Simulation summary

Q: What does SCAN give for the Mg-Rh compound MgRh (No. 221) (on the lattice of MgAg)?
A: The Fermi velocity averaged over the Fermi surface is 6.242 10⁵ m/s.